Computed values

Q: What does DFT (r2SCAN) give for Sc2AsTe in R-3m?
A: The a-axis plasma energy is 4.2 eV and the ħω_p,c is 2.6 eV.

Task: estimate the DFT (r2SCAN) result for LaPdPb intermetallic in P-62m.
Answer: a-axis plasma energy 1.8 eV and ħω_p,c 2.8 eV

Q: What does DFT (r2SCAN) give for Tb4PtGa12 intermetallic in Im-3m?
A: The plasma frequency is 3.5 eV, the root-mean-square Fermi velocity is 0.67 ×10⁶ m/s, the ω_log is 13 meV, the ħω̄_2 is 16 meV, the EPC constant λ × second moment of the phonon energy ⟨ω²⟩ is 74 meV² and the median phonon energy weighted by α²F(ω)/ω is 14 meV.

Q: What does DFT (r2SCAN) give for scandium indium nitride (Sc2InN) in P6_3/mmc?
A: The a-axis plasma energy is 5.1 eV and the ħω_p,c is 2.2 eV.

Q: What does DFT-PBEsol give for Fe4Zn5 intermetallic in I4/mmm?
A: The majority-spin plasma energy is 4.6 eV, the Fermi-level DOS of majority-spin electrons is 0.21 per eV per atom, the electron-phonon coupling strength in the majority-spin channel is 0.21, the transport e-ph coupling strength of majority-spin electrons is 0.22, the minority-spin plasma energy is 2.0 eV and the minority-spin DOS at EF is 0.23 per eV per atom.

Q: What does DFT (r2SCAN) give for Zr5Rh3 intermetallic in P6_3/mcm?
A: The plasma frequency is 2.8 eV, the root-mean-square Fermi velocity is 0.27 ×10⁶ m/s, the total density of states at EF (spin up + spin down) is 0.83 per eV per atom, the electron-phonon interaction constant λel-ph is 1.24, the transport e-ph coupling strength (λtr) is 1.26 and the energy below which phonons contribute 50% of the transport coupling constant λtr is 7.5 meV.

Task: estimate the DFT (r2SCAN) result for CsCl-type CaHg in Pm-3m.
Answer: plasma frequency 6.7 eV, root-mean-square Fermi velocity 0.92 ×10⁶ m/s, ω_log 7.5 meV, ħω̄_2 11 meV, EPC constant λ × second moment of the phonon energy ⟨ω²⟩ 45 meV² and median phonon energy weighted by α²F(ω)/ω 6.1 meV

Task: estimate the DFT (r2SCAN) result for hafnium tantalum nitride (HfTaN) in P4/nmm.
Answer: plasma frequency 5.1 eV, root-mean-square Fermi velocity 0.57 ×10⁶ m/s, ω_log 19 meV, ħω̄_2 30 meV, EPC constant λ × second moment of the phonon energy ⟨ω²⟩ 580 meV² and median phonon energy weighted by α²F(ω)/ω 15 meV